| Formula | Symmetry | System | Theory | Remark | Result |
|---|---|---|---|---|---|
| Cu₄CsS₃ | P4/mmm, tetragonal | - | PBEsol | doubtful: the average over energy may be far from the value at the Fermi level itself, and can even change the other way | DOS within ~0.2 eV of EF 0.506 states/eV per atom |
| Li2Ga2Se3Te | C2 | - | r2SCAN0 | - | computed smallest valence-to-conduction band gap at the same k-point 3.851 eV |
| Zn₂CdMgS₄ | Amm2, orthorhombic | - | PET-OMAD-S (machine-learned potential) | - | VRH shear modulus G 17.26 GPa; Hill-averaged Young's modulus 47.31 GPa; VRH Poisson's ratio 0.371; speed of sound (longitudinal, polycrystalline) 4.790 km/s; transverse elastic wave velocity in the polycrystal 2.171 km/s; θD from elastic constants 258.4 K |
| beta-MoGe₂ | I4/mmm, tetragonal | -1.6% uniaxial strain along [001] | OFR2 | - | DOS within ~0.2 eV of EF 0.162 states/eV per atom; average Fermi velocity 4.022 10⁵ m/s; strain energy Es 3.966 meV atom⁻¹; axial stress under uniaxial loading (tensile positive) -5.734 GPa |